With r2SCAN+rVV10, we obtain for the etch step (*Ge)3GeH + H2O(g) → (*Ge)2GeH(OH) + *GeH (H2O breaking the Ge-Ge back bond) on Ge(111), with one H on each top Ge atom (1.25 nm² cell) (remark: not checked against measurements) a reactant adsorption energy (negative if bound) of -0.12 eV and an energy of reaction (infinitely separated reactants to product) of 0.90 eV.
With HSE06-D3(BJ)//r2SCAN+rVV10, we obtain for the etch step (*Si)(*SiH)SiF2 + HF(g) → (*Si)SiF3 + *SiH2 (HF breaking the Si-Si chain bond; once the site has reacted with 1 HF) on Si(110) with a single hydrogen atom chemisorbed on each first-layer silicon atom (cell area 1.25 nm²) (remark: not checked against measurements) a reactant adsorption energy (negative if bound) of -0.25 eV, an energy of reaction (infinitely separated reactants to product) of -0.56 eV and a reaction energy from separated reactants to product at the most favorable site found of -0.70 eV.
Calculations on the etch step (*C)3Si(OH) + HF(g) → (*C)2SiF(OH) + *CH (HF breaking the Si-C back bond) on 4H-SiC(0001), with one OH on each top Si atom (0.98 nm² cell) with RPBE//r2SCAN+rVV10 (remark: not checked against measurements; on the hexagonally stacked one of this polytype's two terraces) yield a reactant adsorption energy (negative if bound) of -0.18 eV and an energy of reaction (infinitely separated reactants to product) of 2.24 eV.
With r2SCAN+rVV10, we obtain for the reaction O-AlEt2* + H → O-AlEt(CH2CH2)* + H2 (hydrogen abstraction by a radical; following O-H* + AlEt3 → O-AlEt2* + C2H6; the grafted Al is bonded to one O and one OH of the surface) on α-cristobalite SiO$_{2}$(101) with a single-silanol surface concentration of 4.9 × 10¹⁴ cm⁻² (cell area 1.63 nm²) (remark: not checked against measurements; no other adsorption site was searched) a reactant adsorption energy (negative if bound) of -0.03 eV.